Crystal & Space group & System & Theory & Remark & Density of states within about 0.4 eV of the Fermi energy [states/eV per atom] \\
\hline
Pt₃Ni₅Ge₂Si₂ & P3m1 & - & PBE & - & 0.427 \\
Hf3P2S3 & P-62m & - & PBE & - & 0.177 \\
Hf₄CN₃ & Pm3̄m & C-site P (P_C), dopant: P, 25% & r2SCAN & doubtful: the k-mesh, or the interpolation on it, may be too coarse & 0.285 \\
ScIrAs & P6̄2m & As-site S (S_As) (next to 6 Ir and 3 Sc), dopant: S, 16.7% & AM05 & - & 0.437 \\
WIrO₆ & P4/mmm & neutral Ir monovacancy (V_Ir), cell size N_atoms = 32 & PBE & - & 0.632 \\
Li₂PbIn & P4/mmm & neutral Pb monovacancy (V_Pb), cell size N_atoms = 32 & revPBE & - & 0.339 \\
KLiTi₄O₈ & F4̄3m & - & PBE & - & 0.372 \\
ZrTi₂N₃ & I4/mmm & Ti-site Hf (Hf_Ti), substituted fraction x = 1/10 & PBE & - & 0.409 \\